| Formula | Symmetry | System | Method | Average Al nearest-neighbor distance [angstrom] |
|---|---|---|---|---|
| Al2Ga2N2PAs | P1, No. 1 | SL with (m, n) = (2, 2) | PBEsol | 1.950 |